Relaxed structures from a DFT study of an ordered monolayer of the carboxylic acid C13H26O2 (R-COOH → RCOO* + ½ H2, R = dodecyl) on bare Al(111)

They can include metastable forms, forms that only their symmetry keeps from distorting, and reference structures, such as a clean host or a free molecule. Many lattices were held, and may come from another functional. Learned potentials proposed many of the starting structures, and made any amorphous part.

A slab (12 Al, 13 C, 25 H and 2 O atoms), relaxed in rev-vdW-DF2 with the first 6 atoms held:
52
Lattice="-4.2304 -2.4424 0 0 -4.8848 0 0 0 42" pbc="T T F"
Al -2.82 -3.257 1
Al 0 -3.257 1
Al -1.41 -0.814 1
Al -1.41 -4.071 3.303
Al -2.82 -1.628 3.303
Al 0 -1.628 3.303
Al -4.205 -7.309 5.697
Al -1.419 -2.478 5.698
Al -2.865 -4.859 5.768
Al -1.38 -0.842 7.913
Al -4.225 -5.732 8.203
Al -2.798 -3.266 8.264
O -4.029 -5.526 10.102
O -2.893 -3.572 10.173
C -3.386 -4.616 10.728
H -2.101 -5.284 12.235
C -3.115 -4.834 12.195
H -0.002 -4.221 12.285
H -3.028 -3.852 12.691
C -4.112 -5.751 12.894
H -0.876 -2.824 12.913
C -3.681 -6.121 14.312
H -2.687 -1.725 14.273
H -0.595 -0.624 14.399
H -3.539 -5.204 14.917
C -0.435 -4.605 15.02
H -1.423 -4.109 15.087
H -3.223 -3.081 16.344
C -4.211 -2.585 16.416
H -1.128 -1.975 16.491
H -4.05 -6.57 17.04
C -0.96 -1.078 17.119
H -1.947 -5.467 17.201
H -3.736 -4.453 18.421
C -0.492 -1.513 18.507
H -1.643 -3.343 18.593
H -0.32 -0.616 19.133
C -1.466 -2.448 19.22
H -2.45 -1.948 19.316
H -4.224 -5.821 20.501
C -0.978 -2.88 20.601
H -2.128 -4.71 20.717
H -0.794 -1.982 21.221
C -1.94 -3.811 21.335
H -2.922 -3.31 21.441
H -0.464 -4.753 22.599
C -1.435 -4.236 22.714
H -2.617 -6.059 22.897
H -1.226 -3.334 23.316
C -2.41 -5.138 23.465
H -3.374 -4.628 23.628
H -2.015 -5.431 24.45

A slab (12 Al, 13 C, 25 H and 2 O atoms), relaxed in rev-vdW-DF2 with the first 6 atoms held:
52
Lattice="-4.2304 -2.4424 0 0 -4.8848 0 0 0 42" pbc="T T F"
Al -2.82 -3.257 1
Al 0 -3.257 1
Al -1.41 -0.814 1
Al -1.41 -4.071 3.303
Al -2.82 -1.628 3.303
Al 0 -1.628 3.303
Al -2.857 -4.881 5.701
Al -4.204 -2.435 5.699
Al -1.411 -2.501 5.766
Al -1.421 -5.678 7.914
Al -2.849 -3.251 8.198
Al -4.229 -5.689 8.265
O -2.58 -3.208 10.094
O -0.319 -3.193 10.179
C -1.471 -3.135 10.732
C -1.564 -2.953 12.225
H -0.36 -1.161 12.228
H -2.56 -2.529 12.427
H -1.557 -3.96 12.69
H -3.731 -5.035 12.791
C -0.475 -2.075 12.84
C -0.832 -1.708 14.282
H -1.825 -1.217 14.288
H -3.909 -2.323 14.372
H -0.957 -2.634 14.878
H -3.076 -3.731 15.039
C -4.063 -3.234 14.982
H -1.278 -4.78 16.316
C -0.287 -0.385 16.385
H -3.382 -5.873 16.484
H -0.444 -1.292 16.999
C -3.548 -6.776 17.103
H -2.559 -2.382 17.188
H -0.787 -3.422 18.403
C -4.03 -6.358 18.492
H -2.888 -4.524 18.605
H -4.203 -7.261 19.108
C -3.066 -5.426 19.221
H -2.08 -5.922 19.317
H -0.31 -2.062 20.51
C -3.558 -5.007 20.606
H -2.409 -3.179 20.744
H -3.745 -5.911 21.217
C -2.592 -4.088 21.349
H -1.609 -4.59 21.44
H -4.055 -3.162 22.643
C -3.084 -3.682 22.739
H -1.886 -1.87 22.923
H -3.287 -4.592 23.333
C -2.097 -2.792 23.488
H -1.136 -3.311 23.64
H -2.479 -2.5 24.479

A slab (12 Al, 13 C, 25 H and 2 O atoms), relaxed in rev-vdW-DF2 with the first 6 atoms held:
52
Lattice="-4.2304 -2.4424 0 0 -4.8848 0 0 0 42" pbc="T T F"
Al -2.82 -3.257 1
Al 0 -3.257 1
Al -1.41 -0.814 1
Al -1.41 -4.071 3.303
Al -2.82 -1.628 3.303
Al 0 -1.628 3.303
Al -2.818 -4.916 5.694
Al -0.027 -4.861 5.699
Al -1.366 -2.418 5.754
Al -2.843 -3.269 7.909
Al -1.45 -5.705 8.196
Al -0.026 -3.285 8.25
O -1.255 -1.033 10.093
O -0.118 -2.986 10.158
C -0.593 -1.934 10.715
H -3.513 -3.691 12.198
C -0.294 -1.708 12.174
H -1.41 -4.762 12.285
H -0.193 -2.687 12.672
H -2.28 -6.166 12.908
C -1.286 -0.794 12.887
C -0.846 -5.322 14.305
H -4.08 -2.397 14.267
H -1.973 -3.482 14.408
H -0.709 -1.359 14.904
C -1.825 -4.394 15.018
H -2.818 -4.882 15.073
C -1.376 -3.993 16.422
H -0.385 -3.501 16.363
H -2.525 -2.164 16.511
H -1.221 -4.903 17.034
C -2.356 -3.065 17.133
H -3.342 -3.563 17.212
H -0.902 -2.141 18.44
C -1.887 -2.639 18.523
H -3.042 -5.697 18.616
H -1.715 -3.539 19.145
C -2.86 -1.708 19.241
H -3.843 -7.095 19.339
H -1.388 -5.658 20.519
C -2.369 -6.161 20.622
H -3.521 -4.332 20.745
H -2.181 -2.174 21.241
C -3.333 -5.234 21.359
H -0.085 -3.294 21.462
H -1.861 -4.296 22.632
C -2.831 -4.816 22.742
H -4.028 -3.001 22.924
H -2.623 -5.72 23.341
C -3.812 -3.92 23.493
H -0.54 -1.996 23.658
H -3.42 -3.621 24.478

A slab (28 Al, 26 C, 50 H and 4 O atoms), relaxed in rev-vdW-DF2 with the first 14 atoms held:
108
Lattice="-9.8709 -2.4424 0 0 -4.8848 0 0 0 42" pbc="T T F"
Al -7.051 -5.699 1
Al -4.23 -5.699 1
Al -8.461 -3.257 1
Al -5.641 -3.257 1
Al -2.82 -3.257 1
Al 0 -3.257 1
Al -1.41 -0.814 1
Al -8.461 -6.513 3.303
Al -7.051 -4.071 3.303
Al -4.23 -4.071 3.303
Al -1.41 -4.071 3.303
Al -5.641 -1.628 3.303
Al -2.82 -1.628 3.303
Al 0 -1.628 3.303
Al -9.835 -7.303 5.619
Al -5.667 -4.867 5.599
Al -2.822 -4.859 5.588
Al -7.056 -2.476 5.634
Al -4.242 -2.478 5.622
Al -1.418 -2.463 5.609
Al -8.513 -4.857 5.691
Al -4.23 -5.705 7.81
Al -7.05 -5.732 7.914
Al -1.404 -0.782 7.854
Al -2.809 -3.23 8.145
Al -5.64 -3.265 8.187
Al -0.008 -3.266 8.198
Al -8.43 -3.258 8.269
O -3.064 -3.379 10.048
O -9.805 -5.432 10.098
O -5.323 -3.433 10.081
O -8.639 -3.5 10.173
C -4.179 -3.642 10.619
C -9.285 -4.453 10.736
H -5.319 -6.019 11.492
C -4.136 -4.27 11.986
H -3.161 -4.778 12.083
H -6.249 -4.679 12.155
C -9.403 -4.438 12.242
H -0.785 -3.743 12.239
C -5.296 -5.226 12.263
H -1.661 -2.247 12.548
H -8.458 -4.875 12.623
H -9.4 -3.387 12.579
H -4.131 -3.453 12.733
C -0.724 -2.786 12.787
H -6.374 -2.728 13.254
C -5.188 -5.84 13.657
H -4.219 -1.486 13.754
H -7.294 -6.263 13.913
C -6.328 -1.912 14.001
H -1.856 -4.837 14.164
C -0.635 -3.06 14.29
H -5.153 -5.031 14.413
H -9.547 -6.016 14.505
H -2.745 -3.392 14.657
C -1.787 -3.93 14.798
H -0.601 -2.109 14.857
H -7.362 -4.292 15.084
C -6.205 -2.489 15.41
H -5.234 -3.015 15.51
H -8.31 -2.921 15.665
C -7.339 -3.439 15.79
H -2.84 -1.276 16.024
H -6.166 -1.657 16.14
C -1.664 -4.361 16.259
H -0.695 -4.879 16.408
H -3.77 -4.76 16.562
C -2.802 -5.283 16.699
H -8.379 -5.769 16.948
H -1.631 -3.468 16.913
C -7.221 -3.958 17.222
H -6.248 -4.475 17.344
H -9.323 -4.384 17.507
C -8.35 -4.9 17.634
H -7.189 -3.098 17.919
H -3.851 -2.687 17.867
C -2.691 -0.879 18.145
H -1.721 -1.395 18.287
H -4.797 -1.3 18.414
C -3.827 -1.818 18.554
H -9.389 -7.199 18.838
H -2.67 -4.891 18.825
C -8.221 -5.39 19.075
H -7.25 -5.911 19.197
H -0.452 -3.361 19.383
C -9.351 -6.321 19.512
H -4.893 -4.117 19.722
H -8.178 -4.518 19.756
C -3.725 -2.313 19.996
H -2.758 -2.836 20.136
H -5.834 -2.722 20.255
C -4.868 -3.244 20.403
H -3.697 -1.444 20.682
H -0.545 -1.284 20.739
C -9.22 -6.797 20.959
H -8.25 -2.432 21.081
H -1.46 -4.764 21.323
C -0.488 -0.395 21.389
H -9.178 -5.919 21.63
H -5.993 -5.522 21.585
C -4.774 -3.731 21.849
H -3.815 -4.264 21.99
C -5.934 -4.643 22.248
H -6.898 -4.112 22.175
H -0.363 -0.743 22.426
H -4.737 -2.857 22.525
H -5.83 -5.006 23.282

A slab (28 Al, 26 C, 50 H and 4 O atoms), relaxed in rev-vdW-DF2 with the first 14 atoms held:
108
Lattice="-5.6405 -4.8848 0 1.4101 -7.3272 0 0 0 42" pbc="T T F"
Al -4.23 -10.584 1
Al -2.82 -8.141 1
Al 0 -8.141 1
Al -4.23 -5.699 1
Al -1.41 -5.699 1
Al -2.82 -3.257 1
Al 0 -3.257 1
Al -4.23 -8.956 3.303
Al -1.41 -8.956 3.303
Al -2.82 -6.513 3.303
Al 0 -6.513 3.303
Al -4.23 -4.071 3.303
Al -1.41 -4.071 3.303
Al 0 -1.628 3.303
Al -2.822 -9.756 5.64
Al -4.24 -7.386 5.606
Al 1.369 -7.341 5.601
Al -2.796 -4.903 5.598
Al -0.036 -4.896 5.65
Al -1.44 -7.34 5.719
Al -1.391 -2.439 5.67
Al -4.189 -5.75 7.809
Al -4.204 -10.592 7.947
Al -2.833 -3.298 7.915
Al 0.036 -8.18 8.095
Al 0.018 -3.331 8.143
Al -1.405 -5.725 8.22
Al -2.804 -8.202 8.412
O -1.139 -1.062 9.989
O -1.503 -5.886 10.132
O -0.058 -3.044 10.052
O -2.621 -7.844 10.317
C -0.479 -1.973 10.603
C -2.014 -6.833 10.824
H -4.268 -5.088 11.672
H 1.143 -6.898 11.753
C -0.149 -1.709 12.043
C -5.223 -5.18 12.226
C -1.889 -6.748 12.333
H -5.095 -7.372 12.397
H -0.35 -5.231 12.402
H -1.983 -4.596 12.461
H -1.239 -7.588 12.644
H -1.082 -1.81 12.63
H -2.879 -6.977 12.767
C -1.344 -5.412 12.847
H -3.782 -10.019 13.426
H -3.531 -3.286 13.433
C -5.027 -4.833 13.694
C -3.105 -10.741 13.925
H 1.06 -7.403 14.226
H -4.335 -5.557 14.168
C -1.261 -5.319 14.377
H 0.262 -3.784 14.419
H -1.389 -3.165 14.414
H -0.607 -6.121 14.769
H -2.259 -5.505 14.819
C -0.745 -3.954 14.847
H -3.129 -8.259 15.233
H -1.474 -8.876 15.275
C -2.995 -10.415 15.41
C -2.479 -9.012 15.721
H -3.988 -10.547 15.882
H -3.747 -3.832 15.899
H -4.797 -7.098 16.302
H -0.805 -1.591 16.25
C -0.682 -3.749 16.363
C -0.166 -2.354 16.736
H -0.035 -4.52 16.823
H -1.687 -3.9 16.802
H -2.53 -6.587 17.127
C -2.419 -8.748 17.223
H -0.883 -7.221 17.185
C -1.899 -7.364 17.603
H -1.784 -9.52 17.701
H -3.428 -8.889 17.655
H 1.206 -7.24 18.056
H -4.204 -5.44 18.134
C -0.108 -2.07 18.239
C -5.217 -5.555 18.565
H 0.525 -2.83 18.737
H -1.118 -2.191 18.676
C -1.87 -7.146 19.114
H -0.318 -5.639 19.14
H -1.955 -4.985 19.056
H -2.89 -7.287 19.52
C -1.344 -5.776 19.534
H -1.253 -7.936 19.583
H -3.839 -10.412 19.865
H -3.612 -3.735 19.944
C -5.166 -5.241 20.063
C -3.215 -11.171 20.377
H 0.872 -7.789 20.495
H -4.543 -5.999 20.576
C -1.339 -5.566 21.048
H -1.425 -3.389 21.011
H 0.22 -4.044 21.099
H -2.364 -5.705 21.436
H -0.73 -6.357 21.523
C -0.813 -4.191 21.453
H -3.265 -8.676 21.707
H -1.612 -9.315 21.796
C -3.162 -10.853 21.874
C -2.637 -9.45 22.177
H -4.173 -10.97 22.305
H -3.94 -4.276 22.383
H -0.817 -4.054 22.546
H -2.619 -9.251 23.26

A slab (28 Al, 26 C, 50 H and 4 O atoms), relaxed in rev-vdW-DF2 with the first 14 atoms held:
108
Lattice="-9.8709 -2.4424 0 0 -4.8848 0 0 0 42" pbc="T T F"
Al -7.051 -5.699 1
Al -4.23 -5.699 1
Al -8.461 -3.257 1
Al -5.641 -3.257 1
Al -2.82 -3.257 1
Al 0 -3.257 1
Al -1.41 -0.814 1
Al -8.461 -6.513 3.303
Al -7.051 -4.071 3.303
Al -4.23 -4.071 3.303
Al -1.41 -4.071 3.303
Al -5.641 -1.628 3.303
Al -2.82 -1.628 3.303
Al 0 -1.628 3.303
Al -5.685 -4.868 5.596
Al -2.825 -4.872 5.598
Al -0.001 -4.877 5.619
Al -1.41 -2.467 5.63
Al -7.024 -2.429 5.62
Al -8.479 -4.935 5.669
Al -4.226 -2.482 5.651
Al -4.277 -5.675 7.818
Al -8.435 -3.231 7.864
Al -1.402 -0.806 7.928
Al -2.79 -3.297 8.138
Al -5.646 -3.258 8.161
Al -7.077 -5.686 8.281
Al -0.015 -3.272 8.283
O -3.072 -3.157 10.023
O -5.334 -3.127 10.063
O -9.619 -5.607 10.19
O -7.356 -5.599 10.211
C -4.192 -2.955 10.613
C -8.491 -5.514 10.794
H -2.957 -5.574 11.546
C -4.154 -2.436 12.021
H -2.024 -2.061 12.139
H -7.348 -3.458 12.178
H -5.114 -1.928 12.208
C -8.523 -5.271 12.286
C -2.968 -1.507 12.292
H -9.509 -4.838 12.526
H -6.419 -4.878 12.633
H -4.118 -3.305 12.707
H -8.489 -6.26 12.787
C -7.389 -4.375 12.796
H -1.709 -4.146 13.326
C -3.04 -0.935 13.703
H -3.979 -5.24 13.815
C -1.855 -4.938 14.087
H -6.391 -2.185 14.139
H -0.929 -0.661 14.073
C -7.554 -4.003 14.274
H -8.533 -3.504 14.418
H -3.121 -1.762 14.434
H -5.467 -3.591 14.674
C -6.444 -3.082 14.786
H -7.59 -4.922 14.891
H -0.49 -2.812 15.23
H -2.915 -3.634 15.444
C -2.039 -4.312 15.468
H -5.434 -5.711 16.012
C -0.821 -3.552 15.985
H -9.849 -6.703 16.108
H -2.302 -5.105 16.195
C -6.608 -2.631 16.238
H -7.582 -2.115 16.356
H -4.513 -2.217 16.594
C -5.486 -1.697 16.696
H -6.65 -3.516 16.904
H -9.22 -4.001 17.19
H -1.863 -2.064 17.153
C -1.091 -2.842 17.311
C -9.72 -4.651 17.934
H -4.446 -4.294 17.887
H -1.534 -3.559 18.029
C -5.641 -6.085 18.133
H -6.61 -5.558 18.236
H -8.991 -5.45 18.18
H -3.543 -5.687 18.496
C -4.512 -5.155 18.581
H -5.694 -2.068 18.819
H -0.83 -0.559 18.926
H -8.19 -2.693 19.163
C -0.157 -1.397 19.192
H -3.477 -2.856 19.792
C -8.783 -3.289 19.886
H -0.725 -2.025 19.904
C -4.683 -4.643 20.012
H -5.649 -4.106 20.094
H -8.132 -4.132 20.191
H -2.586 -4.261 20.39
C -3.553 -3.725 20.476
H -4.757 -5.506 20.702
H -9.728 -6.457 20.794
H -7.218 -6.204 21.127
C -9.099 -2.427 21.109
H -2.488 -1.44 21.727
C -7.845 -6.796 21.815
H -9.713 -3.012 21.819
C -3.727 -3.228 21.912
H -4.687 -2.685 21.994
H -7.23 -2.748 22.187
H -1.62 -2.863 22.346
C -2.583 -2.327 22.376
H -3.812 -4.099 22.588
H -8.095 -6.155 22.677
H -2.736 -1.973 23.408

A slab (16 Al, 13 C, 25 H and 2 O atoms), relaxed in rev-vdW-DF2 with the first 8 atoms held:
56
Lattice="-5.6405 0 0 0 -4.8848 0 0 0 42" pbc="T T F"
Al -2.82 -3.257 1
Al 0 -3.257 1
Al -4.23 -0.814 1
Al -1.41 -0.814 1
Al -4.23 -4.071 3.303
Al -1.41 -4.071 3.303
Al -2.82 -1.628 3.303
Al 0 -1.628 3.303
Al -1.429 -2.45 5.64
Al -5.628 -0.011 5.636
Al -2.859 -4.842 5.724
Al -4.198 -2.406 5.652
Al -5.618 -3.263 7.873
Al -1.398 -0.857 7.914
Al -2.774 -3.272 8.223
Al -4.228 -0.84 8.205
O -2.947 -3.534 10.12
O -4.199 -0.534 10.112
C -3.674 -4.412 10.707
H -5.049 -2.356 11.588
H -0.481 -3.737 11.863
C -4.006 -4.176 12.151
C -5.22 -3.225 12.249
H -3.136 -3.705 12.635
H -4.218 -0.249 12.652
H -0.833 -0.918 13.145
H -1.91 -2.259 13.526
C -5.442 -2.747 13.684
C -0.968 -1.77 13.839
H -4.514 -2.258 14.043
H -5.596 -3.616 14.353
H -2.179 -4.319 14.778
H -3.227 -0.794 15.194
C -1.111 -1.253 15.272
C -2.28 -0.289 15.474
H -0.169 -0.751 15.57
H -1.22 -2.112 15.963
H -3.49 -2.849 16.417
C -2.39 -4.651 16.905
H -4.51 -4.219 16.862
C -3.567 -3.699 17.122
H -1.447 -4.136 17.176
H -2.474 -0.621 17.604
H -4.783 -1.377 18.078
H -0.145 -2.757 18.529
C -3.66 -3.169 18.552
H -2.719 -2.642 18.805
C -4.844 -2.23 18.782
H -3.725 -4.021 19.256
H -0.481 -4.814 19.738
C -4.934 -1.7 20.214
H -1.441 -1.326 20.272
C -0.496 -0.783 20.437
H -4 -1.16 20.459
H -4.983 -2.555 20.914
H -0.518 -0.379 21.461

A slab (16 Al, 13 C, 25 H and 2 O atoms), relaxed in rev-vdW-DF2 with the first 8 atoms held:
56
Lattice="2.8203 4.8848 0 -2.8203 4.8848 0 0 0 42" pbc="T T F"
Al 0 1.628 1
Al -1.41 4.071 1
Al 1.41 4.071 1
Al 0 6.513 1
Al 0 3.257 3.303
Al -1.41 5.699 3.303
Al 1.41 5.699 3.303
Al 0 8.141 3.303
Al -1.416 2.457 5.648
Al -0.001 4.853 5.723
Al -1.403 7.338 5.652
Al 0.002 9.754 5.661
Al 0.003 1.658 7.917
Al 0.002 6.592 7.952
Al 1.428 4.139 8.284
Al -1.424 4.135 8.36
O 1.148 3.99 10.178
O -1.108 3.957 10.25
C 0.044 3.71 10.762
H -0.823 6.923 11.669
H -0.549 2.068 11.917
C 0.09 2.961 12.068
C -1.328 7.435 12.51
H -0.721 8.336 12.716
H -0.429 3.562 12.838
H 0.61 5.667 13.384
H -1.925 5.601 13.486
C -1.352 6.518 13.732
C 0.044 6.129 14.219
H 0.607 7.044 14.491
H 0.917 2.121 14.559
H -0.528 4.253 15.138
H 1.999 4.341 15.091
C 0.025 5.174 15.412
C 1.417 4.794 15.918
H -0.553 5.632 16.238
H 1.967 5.714 16.202
H 0.839 2.913 16.82
H 0.546 7.891 16.799
C 1.388 3.833 17.106
C -0.044 8.339 17.623
H 0.801 4.286 17.929
H -2.319 4.373 17.916
H -0.916 1.669 18.516
H -0.621 6.45 18.507
C -0.081 7.371 18.806
C 1.303 6.998 19.335
H -0.98 3.034 19.637
H -0.679 7.816 19.624
H 0.731 5.107 20.213
H -2.37 5.207 20.256
C 1.263 6.029 20.517
C -0.167 0.787 21.043
H 0.659 6.473 21.33
H 0.367 1.688 21.39
H 2.601 4.967 21.889

A slab (16 Al, 13 C, 25 H and 2 O atoms), relaxed in rev-vdW-DF2 with the first 8 atoms held:
56
Lattice="2.8203 4.8848 0 -2.8203 4.8848 0 0 0 42" pbc="T T F"
Al 0 1.628 1
Al -1.41 4.071 1
Al 1.41 4.071 1
Al 0 6.513 1
Al 0 3.257 3.303
Al -1.41 5.699 3.303
Al 1.41 5.699 3.303
Al 0 8.141 3.303
Al -1.406 7.329 5.645
Al -0.002 9.766 5.648
Al -0.035 4.909 5.725
Al 1.387 7.34 5.679
Al 0.021 1.61 7.935
Al 1.473 4.025 7.933
Al -1.413 4.047 8.295
Al 0.013 6.511 8.374
O -1.111 4.185 10.19
O 0.033 6.132 10.263
C -0.322 5.008 10.772
H 0.148 2.482 11.674
H 1.403 4.693 11.911
C 0.311 4.593 12.074
C -0.034 3.173 12.518
H -1.116 3.102 12.737
H 0.064 5.345 12.846
H -2.307 5.495 13.38
H -0.958 7.642 13.466
C 0.785 2.73 13.729
C 0.419 1.329 14.219
H -0.651 1.31 14.509
H 0.659 3.452 14.559
H -1.85 3.619 15.087
H -0.48 5.746 15.103
C -1.55 5.743 15.397
C -1.926 4.353 15.913
H -1.631 6.475 16.224
H -0.172 9.238 16.218
H 0.001 3.883 16.78
H 1.437 6.653 16.809
C -1.064 3.893 17.088
C -1.446 2.513 17.626
H -1.131 4.637 17.905
H 0.312 7.41 17.941
H 0.488 2.042 18.477
H 1.904 4.821 18.529
C -0.574 2.058 18.797
C 1.864 5.569 19.346
H -0.631 2.807 19.61
H 0.809 5.59 19.685
H -1.834 5.078 20.159
H -0.428 7.85 20.253
C -0.067 0.219 20.5
C -0.466 8.617 21.045
H -0.103 0.969 21.312
H 1.324 3.749 21.437
H 0.199 8.292 21.861
